Calculated properties

| Crystal | Space group | System | Functional | Remark | Maximum zone-center phonon frequency (no LO-TO splitting) [cm⁻¹] |
|---|---|---|---|---|---|
| GeSiO4 | Cmmm | -0.8% isotropic strain within the (001) plane | SevenNet-l3i5 (machine-learned potential) | without LO-TO splitting | 868 |